Simulation summary

Formula & Symmetry & Method & Result \\
\hline
Ho1 K3 O7 Si2 & P6$_{3}$/mcm & DFT (r2SCAN) & root-mean-square displacement of potassium along the c axis at 298 K 0.133 Å; rms displacement of K perpendicular to c at 298 K 0.116 Å; root-mean-square displacement of holmium along the c axis at 298 K 0.066 Å; rms displacement of Ho perpendicular to c at 298 K 0.064 Å; root-mean-square displacement of silicon along the c axis at 298 K 0.066 Å; rms displacement of Si perpendicular to c at 298 K 0.069 Å \\
orthorhombic silicon disulfide & - & r²SCAN+rVV10 & root-mean-square displacement of silicon atoms along a at 298 K 0.169 Å; rms displacement of Si along the b axis at 298 K 0.164 Å; root-mean-square displacement of silicon along the c axis at 298 K 0.101 Å; root-mean-square displacement of sulfur atoms along a at 298 K 0.185 Å; rms displacement of S along the b axis at 298 K 0.182 Å; root-mean-square displacement of sulfur along the c axis at 298 K 0.125 Å \\
diuranium oxide phosphate & Cmce & r²SCAN+U & root-mean-square displacement of uranium atoms along a at 298 K 0.079 Å; rms displacement of U along the b axis at 298 K 0.063 Å; root-mean-square displacement of uranium along the c axis at 298 K 0.070 Å; root-mean-square displacement of phosphorus atoms along a at 298 K 0.087 Å; rms displacement of P along the b axis at 298 K 0.070 Å; root-mean-square displacement of phosphorus along the c axis at 298 K 0.069 Å \\
Ag2AlBO4 & I-4 & DFT (r2SCAN) & root-mean-square displacement of silver along the c axis at 298 K 0.125 Å; rms displacement of Ag perpendicular to c at 298 K 0.104 Å; root-mean-square displacement of aluminum along the c axis at 298 K 0.073 Å; rms displacement of Al perpendicular to c at 298 K 0.070 Å; root-mean-square displacement of boron along the c axis at 298 K 0.078 Å; rms displacement of B perpendicular to c at 298 K 0.074 Å \\
Mn1 S6 Sc1 Y2 & P2$_{1}$/c & DFT (r2SCAN) & root-mean-square displacement of scandium atoms along a at 298 K 0.089 Å; rms displacement of Sc along the b axis at 298 K 0.091 Å; root-mean-square displacement of scandium along the c axis at 298 K 0.091 Å; root-mean-square displacement of sulfur atoms along a at 298 K 0.092 Å; rms displacement of S along the b axis at 298 K 0.090 Å; root-mean-square displacement of sulfur along the c axis at 298 K 0.097 Å \\
F2 Mg2 O3 Se1 & Pnma & DFT (r2SCAN) & root-mean-square displacement of oxygen atoms along a at 298 K 0.095 Å; rms displacement of O along the b axis at 298 K 0.074 Å; root-mean-square displacement of oxygen along the c axis at 298 K 0.094 Å; root-mean-square displacement of fluorine atoms along a at 298 K 0.076 Å; rms displacement of F along the b axis at 298 K 0.105 Å; root-mean-square displacement of fluorine along the c axis at 298 K 0.087 Å \\
Ba3 Er1 O9 Ru2 & P6$_{3}$/mmc & DFT (r2SCAN) & root-mean-square displacement of oxygen along the c axis at 298 K 0.092 Å; rms displacement of O perpendicular to c at 298 K 0.095 Å \\
Cr1 F1 O3 Se1 & P$\bar{1}$ & r²SCAN+U & root-mean-square displacement of oxygen atoms along a at 298 K 0.105 Å; rms displacement of O along the b axis at 298 K 0.089 Å; root-mean-square displacement of oxygen along the c axis at 298 K 0.081 Å; root-mean-square displacement of fluorine atoms along a at 298 K 0.066 Å; rms displacement of F along the b axis at 298 K 0.109 Å; root-mean-square displacement of fluorine along the c axis at 298 K 0.119 Å \\
Cl1 O4 S1 Tl1 Zn1 & P2$_{1}$/c & DFT (r2SCAN) & root-mean-square displacement of sulfur atoms along a at 298 K 0.134 Å; rms displacement of S along the b axis at 298 K 0.117 Å; root-mean-square displacement of sulfur along the c axis at 298 K 0.124 Å; root-mean-square displacement of chlorine atoms along a at 298 K 0.144 Å; rms displacement of Cl along the b axis at 298 K 0.180 Å; root-mean-square displacement of chlorine along the c axis at 298 K 0.180 Å \\
Sr2ZrSnO6 & P21/c & DFT (r2SCAN) & root-mean-square displacement of tin atoms along a at 298 K 0.052 Å; rms displacement of Sn along the b axis at 298 K 0.052 Å; root-mean-square displacement of tin along the c axis at 298 K 0.052 Å; root-mean-square displacement of oxygen atoms along a at 298 K 0.085 Å; rms displacement of O along the b axis at 298 K 0.090 Å; root-mean-square displacement of oxygen along the c axis at 298 K 0.086 Å \\
Bi1 Fe1 O4 & I4$_{1}$md & r²SCAN+U & root-mean-square displacement of bismuth along the c axis at 298 K 0.060 Å; rms displacement of Bi perpendicular to c at 298 K 0.063 Å; root-mean-square displacement of iron along the c axis at 298 K 0.065 Å; rms displacement of Fe perpendicular to c at 298 K 0.075 Å; root-mean-square displacement of oxygen along the c axis at 298 K 0.075 Å; rms displacement of O perpendicular to c at 298 K 0.089 Å \\
Br5 Cd1 Cs3 & I4/mcm & r²SCAN+rVV10 & root-mean-square displacement of cesium along the c axis at 298 K 0.201 Å; rms displacement of Cs perpendicular to c at 298 K 0.172 Å; root-mean-square displacement of cadmium along the c axis at 298 K 0.145 Å; rms displacement of Cd perpendicular to c at 298 K 0.185 Å; root-mean-square displacement of bromine along the c axis at 298 K 0.201 Å; rms displacement of Br perpendicular to c at 298 K 0.197 Å \\